ordered In0.5Al0.5Sb [#115] was studied in r2SCAN, where its volume per atom equals 32.1 Å³/atom. NaLiO [#62] was studied in r2SCAN, where its computed energy gap equals 4.54 eV.